[r²SCAN+rVV10] fluorinated monoclinic HfO2(-111), with 18.3 F per nm², reaction Hf* + F* + CH3SH(g) → Hf(SCH3)* + HF(g) at a top Hf atom (originally bonded to 6 F; already out on the surface, 6.3 Å from its lattice site), in a rebuilt form of the surface, 1.31 nm² cell (remark: not checked against measurements; the surface has many rebuilt forms, and lower ones may exist; the surface is metastable, as it has a lower form): reaction energy of ligand uptake = 0.83 eV